First-principles data

r2SCAN+rVV10 run on ScHfI6 (R-3, No. 148) finished: volumetric mass density = 5.05 g/cc, E_hull (compound itself excluded from the hull) = 26 meV/atom, cohesive energy per atom = 3.63 eV atom⁻¹, total DOS at the Fermi energy = 0.15 per eV per atom
r2SCAN+rVV10 run on Mo4O11Br2 (C2, No. 5) finished: volumetric mass density = 4.23 g/cc, E_hull (compound itself excluded from the hull) = 21 meV/atom, cohesive energy per atom = 5.31 eV atom⁻¹
r²SCAN run on Li2AgSn (F-43m, No. 216) finished: volumetric mass density = 5.70 g/cc, E_hull (compound itself excluded from the hull) = -28 meV/atom, cohesive energy per atom = 2.69 eV atom⁻¹, total DOS at the Fermi energy = 0.26 per eV per atom
r2SCAN+rVV10 run on RbI3 (Pnma, No. 62) finished: volumetric mass density = 4.52 g/cc, E_hull (compound itself excluded from the hull) = -19 meV/atom, cohesive energy per atom = 2.20 eV atom⁻¹
r²SCAN run on CrSeCl (Pmmn) finished: volumetric mass density = 4.08 g/cc, E_hull (compound itself excluded from the hull) = 22 meV/atom, cohesive energy per atom = 3.58 eV atom⁻¹
r²SCAN run on CaZnSn (P63mc) finished: volumetric mass density = 5.26 g/cc, E_hull (compound itself excluded from the hull) = -55 meV/atom, cohesive energy per atom = 2.86 eV atom⁻¹, total DOS at the Fermi energy = 0.09 per eV per atom
r2SCAN+rVV10 run on PdGeSe (Pca21, No. 29) finished: volumetric mass density = 7.72 g/cc, E_hull (compound itself excluded from the hull) = -32 meV/atom, cohesive energy per atom = 4.19 eV atom⁻¹, total DOS at the Fermi energy = 0.02 per eV per atom
optB86b-vdW run on AlPS4 (P-42m, No. 111) finished: volumetric mass density = 2.01 g/cc
r²SCAN run on CdIn2S4 (I-4, No. 82) finished: volumetric mass density = 4.25 g/cc, E_hull (compound itself excluded from the hull) = 41 meV/atom; vs measured: CdIn2S4 (cadmoindite, Fd-3m): density 4.85 g/cm³
r2SCAN+rVV10 run on La2Os2I (P63/mmc, No. 194) finished: volumetric mass density = 9.10 g/cc, cohesive energy per atom = 6.08 eV atom⁻¹, total DOS at the Fermi energy = 1.162 per eV per atom
r²SCAN run on Tc2ZnSi2 (I4/mmm, No. 139) finished: volumetric mass density = 7.94 g/cc, cohesive energy per atom = 5.03 eV atom⁻¹, total DOS at the Fermi energy = 0.609 per eV per atom
r²SCAN run on Y2Tc3Ru (P63/mmc, No. 194) finished: volumetric mass density = 8.75 g/cc, E_hull (compound itself excluded from the hull) = -33 meV/atom, cohesive energy per atom = 5.79 eV atom⁻¹, total DOS at the Fermi energy = 1.04 per eV per atom